{"compound": "francium copper bromide (Fr2CuBr5)", "space_group": "P4/mmm", "method": "HSE", "remark": "doubtful: it relaxed to a cell whose proportions differ from the given one's by over 8%", "formation energy per atom [eV atom⁻¹]": -1.09}
{"compound": "Ca2GeTe3", "space_group": "P-3m1", "method": "GGA-PBEsol", "formation energy per atom [eV atom⁻¹]": -1.08}
{"compound": "Li2AuBr", "space_group": "Fm-3m", "method": "r²SCAN", "formation energy per atom [eV atom⁻¹]": -0.80}
{"compound": "ordered Hf0.5Zr1.5Pd", "space_group": "P4mm", "method": "MS-B86bl", "formation energy per atom [eV atom⁻¹]": -0.53}
{"compound": "ZrRuNiAl", "space_group": "F-43m", "method": "HSE", "formation energy per atom [eV atom⁻¹]": -0.71}
{"compound": "SbGaSSe2", "space_group": "R3m", "method": "optB88-vdW", "formation energy per atom [eV atom⁻¹]": -0.45}
{"compound": "In4AsSb3", "space_group": "R3m", "method": "HSE", "formation energy per atom [eV atom⁻¹]": -0.24}
{"compound": "intermetallic Cd2Y", "space_group": "Fd-3m", "method": "HSE", "remark": "doubtful: it includes the strain energy of another functional's geometry", "formation energy per atom [eV atom⁻¹]": -0.34}
{"compound": "AlSbO4 (aluminum antimonate)", "space_group": "P3_121", "method": "SevenNet-0 (machine-learned potential)", "formation energy per atom [eV atom⁻¹]": -1.93}
{"compound": "intermetallic Ti3AuAl2", "space_group": "P4/mmm", "method": "optPBE-vdW", "formation energy per atom [eV atom⁻¹]": -0.42}
{"compound": "CsCuClI", "space_group": "Cmcm", "method": "GGA-PBEsol", "formation energy per atom [eV atom⁻¹]": -1.14}
{"compound": "CuS2Cl", "space_group": "C222_1", "method": "r2SCAN+D3(BJ)", "formation energy per atom [eV atom⁻¹]": -0.36}
{"compound": "MnHgSeTe", "space_group": "P3m1", "method": "r²SCAN", "remark": "not the ground state", "formation energy per atom [eV atom⁻¹]": -0.46}
{"compound": "Rb4H4TeS3", "space_group": "Cm", "method": "BLYP+D3", "formation energy per atom [eV atom⁻¹]": -0.89}
{"compound": "Cs2Li2Cd2Te3Se", "space_group": "C2", "method": "optB88-vdW", "formation energy per atom [eV atom⁻¹]": -1.03}
{"compound": "intermetallic ScHfZnIn", "space_group": "P4mm", "method": "r²SCAN", "formation energy per atom [eV atom⁻¹]": -0.34}
{"compound": "TaRu2Al3", "space_group": "P4mm", "method": "MS-B86bl", "remark": "doubtful: it includes the strain energy of another functional's geometry", "formation energy per atom [eV atom⁻¹]": -0.58}
{"compound": "Li4Zn4As3P", "space_group": "Cm", "method": "HSE", "formation energy per atom [eV atom⁻¹]": -0.59}
{"compound": "beryllium cadmium zinc selenide (Be3Cd2Zn2Se7)", "space_group": "R3m", "method": "r²SCAN", "formation energy per atom [eV atom⁻¹]": -0.77}
{"compound": "intermetallic Sc5Ir", "space_group": "C2/m", "method": "HSE", "formation energy per atom [eV atom⁻¹]": -0.43}
{"compound": "intermetallic Ni4PtAl5", "space_group": "P4/mmm", "method": "MACE-MPA-0 (machine-learned potential)", "formation energy per atom [eV atom⁻¹]": -0.72}
{"compound": "MgYAu2Hg2", "space_group": "P-3m1", "method": "mBEEF", "formation energy per atom [eV atom⁻¹]": -0.59}
{"compound": "Li2BiSbTe4", "space_group": "P2/m", "method": "GGA-PBEsol", "formation energy per atom [eV atom⁻¹]": -0.48}
{"compound": "intermetallic VCuGa2", "space_group": "P4/mmm", "method": "r²SCAN", "formation energy per atom [eV atom⁻¹]": -0.21}